First-principles data

r2SCAN meta-GGA run on BaMg₂Zn₂Ge₂ (space group R3̄m, no. 166) finished: electrons per atom (filled shells, Ge 4p) = 4.1, band centre from the Fermi level (filled shells, Ge 4p) = -2.77 eV
r2SCAN+rVV10 run on K2Ag2HfTe4 (space group C222) finished: formation energy = -0.83 eV per atom
r2SCAN meta-GGA run on NaNbON (space group Pbcm, no. 57) finished: calculated band gap = 0.00 eV
r2SCAN meta-GGA run on Ca2RuRhSi2 (space group P-4m2) finished: mean Bader basin volume (Ca) = 15.0 Å³, mean Bader basin volume (Ru) = 20.3 Å³, mean Bader basin volume (Rh) = 20.0 Å³, mean Bader basin volume (Si) = 24.1 Å³
r2SCAN meta-GGA run on Na₂YBiS₄ (space group P2/m, no. 10) finished: electron density of states mass = 0.78 m_e, effective density of conduction states at 300 K = 1.7e+19 per cm³, distance to the next conduction band = 0.27 eV, hole mass = 0.68 m_e, hole density of states mass = 0.97 m_e, effective density of valence states at 300 K = 2.4e+19 per cm³
r2SCAN meta-GGA run on Sr₃CaRu₂O₉ (space group P2₁/c, no. 14) finished: bulk modulus = 138 GPa
r2SCAN meta-GGA run on Ni₃InSn₅ (space group P6/mmm, no. 191) finished: plasma frequency = 5.40 eV, rms Fermi velocity = 6.13 ×10⁵ m/s, resistivity times mean free path = 11.2 ×10⁻¹⁶ Ω m², lowest plasma frequency = 4.92 eV, highest plasma frequency = 6.24 eV, resistivity times mean free path along best axis = 8.76 ×10⁻¹⁶ Ω m²
r2SCAN meta-GGA run on PuB₄ (plutonium tetraboride) (space group P4/mbm, no. 127) finished: states at the Fermi level per eV per atom of its element (Pu 6d) = 0.12, states at the Fermi level per eV per atom of its element (Pu 5f) = 1.23, states at the Fermi level per eV per atom of its element (B 2p) = 0.029
r2SCAN meta-GGA run on RbZn(HSeO3)2Cl (space group P2/c) finished: elastic constant (C44) = 16.4 GPa, elastic constant (C55) = 15.4 GPa, elastic constant (C66) = 6.3 GPa, elastic constant (C15) = -0.2 GPa, elastic constant (C25) = 1.2 GPa, elastic constant (C35) = -10.7 GPa
r2SCAN meta-GGA run on SrAgSF (space group P4/nmm) finished: field gradient Vzz (S) = 3.70 ×10²¹ V/m², field gradient's asymmetry (S) = 0.00, quadrupole coupling size (S) = 6.21 MHz, highest NQR line (S) = 3.11 MHz, field gradient Vzz (F) = 0.66 ×10²¹ V/m², field gradient's asymmetry (F) = 0.00
r2SCAN+SOC run on RbLi₃Cd₄F₁₂ (space group Im3̄, no. 204) finished: valence spin splitting = 0.00 meV, valence spin splitting coefficient α = 0.00 eV Å, conduction spin splitting = 0.00 meV, conduction spin splitting coefficient α = 0.00 eV Å
r2SCAN+rVV10 run on PdIrTe₄ (space group P2/m, no. 10) finished: permittivity at 633 nm (ε1) = -2.8, permittivity at 633 nm (ε2) = 25
r2SCAN shifted to the HSE06 gap run on IrSbS (space group P2₁/c, no. 14) finished: refractive index at 589 nm (at 44° from c) = 4.19, refractive index at 589 nm (along b) = 4.41, refractive index at 589 nm (at 30° from a) = 4.45
r2SCAN meta-GGA run on RuRh₃Al₄ (space group Pmmm, no. 47) finished: interband ε2 (0.5 eV) = 22, interband ε2 (0.75 eV) = 19, interband ε2 (1 eV) = 20, interband ε2 (1.25 eV) = 18, interband ε2 (1.5 eV) = 18, interband ε2 (2 eV) = 15
r2SCAN+rVV10 shifted to the HSE06 gap run on InGaAlSb3 (space group Imm2) finished: refractive index at 589 nm (along a) = 4.22, refractive index at 589 nm (along b) = 4.36, refractive index at 589 nm (along c) = 4.68
r2SCAN meta-GGA run on LiBa₄Mo₂N₇ (space group P2/c, no. 13) finished: distance to the next valence band = 0.00 eV